Calculated properties

Crystal & Symmetry & Theory & Remark & BSE absorption cross-section at the first O K-edge peak [Mb] \\
\hline
Zr$_{3}$Ba$_{4}$O$_{10}$ & #139 & the Bethe-Salpeter equation for an X-ray absorption spectrum (on r2SCAN's bands) & at one of O's 4 sites & 2.02 \\